compound  symmetry  system  theory  calculated energy gap [eV]
NbO8Si2Y  I-4  -3.6% (001) biaxial strain, out-of-plane dimension fixed  AM05  2.97